| compound | space group | system | theory | work function Φ [eV] |
|---|---|---|---|---|
| LaZn2Al2 | I4/mmm | (001) surface, ending in half a plane of La over Zn | r2SCAN | 2.18 |
| Sc4Bi2O | I4/mmm | (101) surface, ending in Bi over Sc | r2SCAN | 3.95 |
| LaNiZn | P-62m | (10-10) surface plane, terminated by Zn over LaNiZn | r2SCAN | 3.62 |
| MnCoGe | Pnma | (101) surface plane, terminated by Ge over Mn | r2SCAN | 4.36 |
| ZrMn4Al8 | I4/mmm | (110) surface plane, terminated by 2 Mn over 2 Al | r2SCAN | 4.11 |
| Hf2Ga3 | Fdd2 | (111) surface plane, terminated by Ga over Ga and Hf | r2SCAN | 4.55 |
| La2Te | I4/mmm | (101) surface plane, terminated by La over La and La | r2SCAN+rVV10 | 2.96 |
| Ag3Zn5 | Cmmm | (110) surface plane, terminated by AgZn over Ag | r2SCAN | 4.32 |
| Ru5Pt | P-62m | (0001) surface plane, terminated by 3 Ru over Ru2Pt | r2SCAN | 5.19 |
| La16Ni8O33 | I-4 | (001) surface plane, terminated by 4 O over 4 La | r2SCAN | 2.53 |
| Zr2Te | Pnma | (001) surface plane, terminated by a half layer of Zr over Te | r2SCAN | 3.82 |
| YZn3 | Pnma | (100) surface plane, terminated by Zn over Zn | r2SCAN | 4.01 |
| Ti2Pd2InBi | I-42d | (001) surface plane, terminated by a half layer of Pd over Ti2InBi | r2SCAN | 3.88 |
| Nb4CrSi3 | I4/mcm | (110) surface plane, terminated by 2 Nb over Si | r2SCAN | 3.93 |
| Er2Mo2C3 | C2/m | (001) surface, ending in Mo over C | r2SCAN | 4.26 |
| DyOs2Si2 | I4/mmm | (101) surface plane, terminated by Os over Si | r2SCAN | 4.85 |